First-principles data

At the LDA level, a neutral H interstitial in HgO [C2/c] (36-atom cell, Hg-rich) (remark: doubtful: it includes the strain energy of another functional's geometry) shows an energy of formation of -0.56 eV.
At the PBEsol level, the (111) face of RhCa₈ [Fm3̄m] (6.4 Å thick film) (remark: doubtful) shows a density of states N(E) averaged over approximately EF ± 0.2 eV of 0.821 states/eV per atom.
At the PBEsol level, the (100) surface of PbSnSe2 [P4/nmm] (8.5 Å film) shows an ionization energy of 4.42 eV.
According to PBEsol, ZrCu₃NaTe₂S₂ [Cmm2] has a bulk modulus B of 44 GPa.
At the rev-vdW-DF2 level, Te replacing Se in a sheet of MgPSe₃ (substituted fraction x = 1/24) shows an ionization energy of 6.01 eV.
According to MACE-MPA-0 (machine-learned potential), RbCsS₂ [Imm2] has a cell volume per atom of 41.2 Å^3/atom.
According to AM05, La replacing Sr (4-fold site) in Sr₅Ge₃ [I4/mcm] (with 5% lanthanum) (remark: doubtful: the average over energy may be far from the value at the Fermi level itself, and can even change the other way) has a density of states N(E) averaged over approximately EF ± 0.4 eV of 0.415 states/eV per atom.
At the HSE06 level, the (112̄0) face of ZnFrAs [P6̄m2] (4.2 Å thick film) shows an average nearest-neighbor distance of 2.778 angstrom, a distance between the top and bottom atomic planes of the slab of 3.995 angstrom and a shortest interatomic contact of 2.318 angstrom.
According to vdW-DF2, the (100) face of CuBaSeF [P4/nmm] (6.2 Å thick film) (remark: doubtful: it includes the strain energy of another functional's geometry) has a surface energy per unit area of 0.52 J/m^2.
At the HSE06 level, Sn₂Ge₂SeTe₃ [Cm] shows a calculated bandgap of 0.47 eV.
According to r2SCAN, Pb replacing Sn (next to 4 Sn and 2 Te) in Sn₃Te [P4/mmm] (substituted fraction x = 1/24) has a density of states N(E) averaged over approximately EF ± 0.4 eV of 0.412 states/eV per atom.
According to PBEsol+SOC, the (0001) face of manganese(II) nitride (Mn₃N₂) [R3̄c] (9.1 Å thick film) (remark: doubtful: the result may owe much to the strain of another method's geometry) has a workfunction of 5.14 eV.
According to HSE06, the (110) face of tantalum dioxide (TaO₂) [I4₁/a] (3.4 Å thick film) has a density of states N(E) averaged over approximately EF ± 0.2 eV of 0.326 states/eV per atom.
At the r2SCAN+rVV10 level, CaLaCuTe3 [P21/m] shows a formation enthalpy of -1.37 eV/atom.
At the r2SCAN level, Ru2RhPt [P4mm] shows a cell parameter a of 2.698 angstrom, a cell parameter along the c axis of 7.715 angstrom, a density of 14.79 g/cm³, an average nearest-neighbor distance of 2.660 angstrom and a shortest interatomic contact of 2.630 angstrom.
According to r2SCAN, Ni replacing Pt in L12-ordered PtFe₃ (substituted fraction x = 1/8) has a density of states N(E) averaged over approximately EF ± 0.4 eV of 0.854 states/eV per atom, a spin polarisation near the Fermi level of -74.44 %, a net spin magnetization integrated over the cell of 74.59 μ_B and a maximum spin magnetic moment on a single atom of 3.102 μ_B.